We ran PBEsol on Sn-site In (next to 3 Ge and 1 Sn) in Sn3Ge3Si2 (space group Pm) (1 in every 12 substituted) and found that its ΔE_sub is 0.33 eV.
We ran HSE06 on Sc7TiMo2Al6 (space group C2) and found that its mean atomic volume is 18.6 Å^3/atom.
When a La3In2Ga(10-10) slab (space group P-3m1) (9.4 Å thick) is calculated with LDA, the workfunction is 3.32 eV.
When Sc-site Lu (4-fold site) in Sc5Si2Sb (space group Fmmm) (1 in every 20 substituted) is calculated with r²SCAN, the a-axis lattice constant is 10.28 Å, the cell length b is 10.29 Å, the c-axis length is 12.65 Å, the average distance from the dopant site to its 4 nearest neighbors is 2.839 Å and the relative variation of the volume per atom is 0.669 %.
We ran r2SCAN+rVV10 on a VCo4Al5(110) slab (space group P4/mmm) (5.9 Å thick) (remark: doubtful) and found that its surface energy is 2.40 J/m².
When a BaMgAg(100) slab (space group I4/mmm) (7.1 Å thick) is calculated with PBEsol, the surface energy is 0.57 J/m².
We ran LDA on Ti-site Zr in Heusler TiCu2Al (1 in every 8 substituted) and found that its ΔE_sub is -0.08 eV.
We ran PET-OMAD-S (machine-learned potential) on Ag2HgSnS2Se2 (space group P1) and found that its mean atomic volume is 25.5 Å^3/atom.
We ran PET-OMat-S+D3(BJ) (machine-learned potential) on Cs2CuAuI6 (space group I4/mmm) and found that its bulk modulus B_0 is 13 GPa.
When a ZrGa2Al(100) slab (space group I-4m2) (7.7 Å thick) is calculated with r2SCAN+SOC, the surface energy is 1.64 J/m².
When a Ni5O8(100) slab (space group C2/m) (4.5 Å thick) is calculated with PBEsol+SOC (remark: not the ground state), the calculated energy gap is 0.47 eV.
We ran r²SCAN on Y2ZnMnO6 (space group C2/m) and found that its a-axis lattice constant is 9.320 Å, its cell length b is 5.311 Å and its c-axis length is 5.371 Å.
We ran MACE-MPA-0 (machine-learned potential) on a neutral Pd vacancy (site 3 of 5) in WMnPd14 (space group P4/mmm) (32-atom cell, from the pure elements) and found that its E_form is 1.42 eV.
When the (010) surface of YWO4 (space group C2/c) (16.4 Å film) is calculated with r²SCAN, the workfunction is 3.46 eV.
We ran MS1 on a FeCo5Zn2(100) slab (space group I4/mmm) (9.8 Å thick) (remark: doubtful: it includes the strain energy of another functional's geometry) and found that its surface energy is 2.11 J/m².
We ran MACE-MPA-0 (machine-learned potential) on Ca4Cu2SO5 (space group C2/m) and found that its θ_D^el is 470.8 K.
When SrO3 (space group Aea2) is calculated with MACE-MPA-0+D3(BJ) (machine-learned potential) (remark: without LO-TO splitting), the highest phonon wavenumber at q = 0 (without LO–TO splitting) is 866 cm^-1.
When Ti8CuNi2Pt (space group I4/mmm) is calculated with PET-OMat-S (machine-learned potential), the mean atomic volume is 15.2 Å^3/atom.
We ran RPA@r2SCAN on PtCdAg3 (space group Cm) and found that its formation energy per atom is -0.11 eV/atom.
When a Cu2InAlSe4(100) slab (space group I-42m) (8.5 Å thick) is calculated with HSE12, the E_vac − E_CBM is 3.99 eV.
When a neutral N interstitial in TaNi7 (space group P-6m2) (24-atom cell) is calculated with PBEsol, the DOS within ~0.4 eV of E_F is 1.142 states/eV per atom.
When a Rh4NiZn(010) slab (space group C2/m) (15.7 Å thick) is calculated with LDA, the DOS within ~0.2 eV of E_F is 1.637 states/eV per atom.
We ran PBEsol on ScNbPt2Sn2 (space group Pmn21) and found that its formation energy per atom is -0.86 eV/atom.
We ran r²SCAN on Bi substituting for Sn in MgGa2SnN4 (space group I-42m) (1 in 4) and found that its ΔE_sub is 2.88 eV.